{"formula": "Cs₂TlMnF₆", "sg": "#166", "xc": "PBE+U", "net spin moment [μ_B/atom]": 0.40}
{"formula": "HfCo₅NiGe₆", "sg": "#35", "case": "at p = 5 GPa", "xc": "PBEsol", "net spin moment [μ_B/atom]": 0.03}
{"formula": "GdYN₂", "sg": "#187", "case": "at p = 15 GPa", "xc": "AM05+U", "net spin moment [μ_B/atom]": 1.75}
{"formula": "WRuO₄", "sg": "#187", "xc": "LDA", "net spin moment [μ_B/atom]": 0.08}
{"formula": "CeY", "sg": "R-3m", "xc": "PBE", "net spin moment [μ_B/atom]": 0.41}
{"formula": "TaFe", "sg": "#65", "xc": "PBE+rVV10L", "net spin moment [μ_B/atom]": 0.00}
{"formula": "Sb₂MnFeO₆", "sg": "#146", "case": "uniaxial [0001] strain of +2%", "xc": "PBEsol", "net spin moment [μ_B/atom]": 0.10}
{"formula": "Mg₄MnO₅", "sg": "#139", "xc": "PBE", "net spin moment [μ_B/atom]": 0.48}
{"formula": "L12 MnNi₃", "sg": "#221", "xc": "r²SCAN+rVV10", "net spin moment [μ_B/atom]": 1.37, "experiment": "saturation moment per atom 1.1 μB (Cu3Au type, 0 K, ordered state)"}
{"formula": "Pb₂FeNbO₆", "sg": "#123", "case": "under biaxial strain of +1.6% in the (001) plane", "xc": "HSEsol", "net spin moment [μ_B/atom]": 0.50}
{"formula": "MgCuClBr₃", "case": "two-dimensional structure", "xc": "PBEsol", "net spin moment [μ_B/atom]": 0.14}
{"formula": "VPtTe₄", "sg": "#10", "xc": "rev-vdW-DF2", "net spin moment [μ_B/atom]": 0.26}
{"formula": "Fe₂Co₂Pd₃", "sg": "#107", "xc": "LDA", "net spin moment [μ_B/atom]": 1.45}
{"formula": "FePdCo₂", "sg": "#139", "case": "under biaxial strain of -1.2% in the (001) plane", "xc": "WC", "net spin moment [μ_B/atom]": 1.62}
{"formula": "Zr3Mo2CrN6", "sg": "P3m1", "xc": "HSE06", "remark": "not the ground state", "net spin moment [μ_B/atom]": 0.19}
{"formula": "MnFePd₆", "sg": "#123", "case": "lattice parameters set to MnFeNi₆ values", "xc": "MS2", "net spin moment [μ_B/atom]": 1.02}